DFT results

a layer of sphalerite-structure AlGaN2 20 micrometres thick containing 5.5 × 10¹⁵ dopants per cubic centimetre was studied in DFT-PBEsol, where its energy above the parent binary compounds equals 16.0 meV atom⁻¹.
Within DFT (r2SCAN), LiAlSnO4 (space group Imma) is found to have a magnetization M of 0.0 μB/atom.
Within r2SCAN+rVV10, B1 lead monoselenide is found to have a magnetization M of 0.0 μB/atom.
KBiO2 (space group C2/c, monoclinic) was studied in hybrid DFT (HSE06), where its calculated Eg^dir equals 2.61 eV.
cesium calcium orthophosphate (CsCaPO4) (space group P63, hexagonal) was studied in DFT (r2SCAN), where its calculated density equals 3.29 g/cm^3, its E_hull (compound itself excluded from the hull) equals 51 meV atom⁻¹ and its cohesive energy Ec equals 5.30 eV per atom.
Within VASP (PBEsol with hybrid band edges), GaP-based alloy (InP fraction: 10%, dopant: Be, doping level: 10^19.1/cm³, growth temp.: 1000 °C, anion share: 0.45) (remark: in holes, at the solubility limit) is found to have a log₁₀ of the upper limit on doping in cm⁻³ of 19.33.
Within DFT-PBEsol, C-face 3C-SiC(111) terminated with 2/3 ML CN and 1/3 ML As under −3% strain is found to have a grafting energy of 0.442 eV per site.
antimony in the (001) face of germanium at −1.5 percent strain with the hydrogen chemical potential set to Δμ = −0.365 eV was studied in DFT (r2SCAN), where its γ_surf equals 0.786 J/m^2, its threshold chemical potential for clearing equals -0.632 eV, its distance in chemical potential to a phase boundary equals 0.27 eV and its segregation energy ΔE_seg equals -1.78 eV.